First-principles data

Crystal & Case & Method & Pd 4d share of the extra electron's orbital in the relaxed anion [%] & O 2p share of the extra electron's orbital in the relaxed anion [%] & N 2p share of the extra electron's orbital in the relaxed anion [%] & Pd 5s share of the extra electron's orbital in the relaxed anion [%] & Share of the extra electron's orbital in the relaxed anion that lies outside the free atoms' occupied shells [%] & Root-mean-square radius of the extra electron's orbital in the relaxed anion [Å] \\
\hline
gaseous Pd(OH)(dmap) & name: (1-dimethylamino-2-propoxo)(hydroxo)palladium & ωB97M-V//ωB97X-D3(BJ) & 50 & 18 & 8 & 7 & 12 & 1.8 \\